CAM-B3LYP run on lanthanum iron fluoride (LaFeF₆) in Fm3̄m, #225, (110) biaxial strain, ε∥ = +1.6%, ε⊥ = 0 finished: calculated VBM–CBM gap = 8.51 eV
DFT-PBEsol run on intermetallic Zr₄FePd in P4/mmm, #123 finished: formation energy per atom = -0.29 eV atom⁻¹
DFT-r2SCAN run on vanadium oxide (V₂O) in P3̄m1, #164 finished: formation energy per atom = -1.36 eV atom⁻¹ [experiment: V2O (monoclinic): formation enthalpy = -458 kJ/mol (298 K)]
rVV10 run on zincblende CdS in F4̄3m, #216 finished: calculated VBM–CBM gap = 0.84 eV [experiment: band gap = 2.4 eV (zincblende, 300 K, direct)]
HLE17 run on In₂Al₂N₃Sb in Cm, #8 finished: N(E) within ~0.2 eV of EF = 0.159 states/eV per atom
DFT-PBEsol run on Si₃Ge₂Sn in Imm2, #44 (remark: doubtful: the gap is so narrow that the bands may be inverted) finished: hole effective mass (harmonic mean over directions) = 0.125 m0
DFT (LDA) run on intermetallic PtNi₂Co₃ in P4/mmm, #123 (remark: doubtful: it includes the strain energy of another functional's geometry) finished: formation energy per atom = 0.08 eV atom⁻¹
DFT-PBEsol run on Cu₂SiS₃ in Cmc2₁, #36 (remark: without LO-TO splitting) finished: highest Γ-point phonon frequency = 542 cm^-1
MACE-MPA-0 (machine-learned potential) run on BePbGe₂P₄ in I4̄, #82 finished: formation energy per atom = 0.01 eV atom⁻¹
DFT-r2SCAN run on intermetallic Hf₃Cu in P4/mmm, #123 finished: ρλ perpendicular to the c-axis = 17.11 10⁻¹⁶ Ω m², bulk resistivity × MFP, c direction = 38.82 10⁻¹⁶ Ω m²
TPSS run on Cu3Au-type SnPt₃ finished: N(E) within ~0.4 eV of EF = 0.340 states/eV per atom
B3PW91 run on B₂NP in I4̄2d, #122, (001) biaxial strain, ε∥ = -3.6%, ε⊥ = 0 finished: calculated minimum vertical band gap = 4.093 eV